At the HSE06 + transition-state theory with r2SCAN prefactors level, one H sitting in an O vacancy of amorphous In-Zn oxide having In:Zn = 1:3 (mean over sites) (remark: a learned potential made the glass; not checked against measurements; only 10 of 21 sites gave a value; in r2SCAN it would probably ionise first at some sites) shows a log10 hopping rate [s⁻¹], easiest (lowest-E_a) H hop among metals, charge +1, 100 °C of -5.0, a log10 hopping rate [s⁻¹], easiest (lowest-E_a) H hop among metals, charge +1, 250 °C of 0.3 and a log10 hopping rate [s⁻¹], easiest (lowest-E_a) H hop among metals, charge +1, 400 °C of 3.3.
According to DFT-r2SCAN, an O atom (bonded to 3 In; 3.04 Å from the defect) at interstitial H (charge +1; as a hydroxyl; nearest metals In at 2.4 Å, Ga at 2.6 Å, In at 2.7 Å, In at 2.9 Å and Ga at 3.2 Å) in indium gallium oxide (amorphous, 3 In per 1 Ga) (remark: not checked against measurements; a learned potential made the glass; without the cell's charged background, about 0.2 eV higher per unit of positive charge; with the core hole its sign may differ) has an initial-state chemical shift of the O 1s binding energy from its mean in the defect-free film of -0.01 eV and an O 1s binding energy shift without final-state effects, relative to the same atom in the absence of the defect of 0.07 eV.
According to PBEsol ΔSCF on HSE06 geometries, a Ga atom (bonded to 5 O at 1.84 to 2.03 Å; 1.0 Å into the amorphous InGaZnO4 from the interface) in a stack of amorphous HfO2 on an amorphous InGaZnO4 substrate (remark: atoms' shifts narrowly missed their lab check; one small model of the interface) has a Ga 2p core-electron binding energy shift (ΔCEBE), with the a-InGaZnO4 interior average set to zero of -0.50 eV, an initial-state Ga 2p core-level shift with respect to the average line position inside the a-InGaZnO4 of -0.57 eV and a ΔBE(Ga 2p) from final-state screening (vs. a-InGaZnO4 interior average) of 0.07 eV.
At the r2SCAN+rVV10 level, zinc blende GaN with Ti on 12.5% of the cation sites and compensating vacancies on 4.17% of the cation sites (stress-free, one quasi-random Ga40Ti6N48 cell) (remark: not checked against measurements) shows a total energy relative to the wurtzite structure of 37.1 meV per formula unit.